AlH2Cp adsorbed on Al/Rh-terminated RhAl(110) by rev-vdW-DF2 (remark: some starts fell apart, so it may be short-lived) => d_Al–C of the adsorbed species 2.23 Å, largest Al-H bond length inside the adsorbate 1.98 Å